Simulation summary

Task: estimate the vdW-DF-C09 result for the neutral V_{Zr} defect in ordered Hf0.5Zr0.5O2 in Pc, no. 7 (24 atoms/cell).
Answer: total spin magnetic moment of the cell 4 μB and largest local spin magnetic moment μ_spin 0.903 μB

Q: What does DFT (r2SCAN) give for the neutral V_{Sc} defect in InSc2N3 in I4/mmm, no. 139 (30 atoms/cell) (remark: doubtful: the moment doesn't fit the electron count, so bands are partly filled on this k-mesh)?
A: The total spin magnetic moment of the cell is 2.274 μB and the largest local spin magnetic moment μ_spin is 0.287 μB.

Task: estimate the DFT (LDA) result for C substituting for N (next to 6 Al) in Al3InN4 in Pm-3m (12.5% C) (remark: doubtful: the moment doesn't fit the electron count, so bands are partly filled on this k-mesh).
Answer: total spin magnetic moment of the cell 0.716 μB and largest local spin magnetic moment μ_spin 0.120 μB

Task: estimate the DFT (r2SCAN) result for Bi substituting for Ti in TiSiO4 in C2 (1 in 6).
Answer: total spin magnetic moment of the cell 1 μB and largest local spin magnetic moment μ_spin 0.264 μB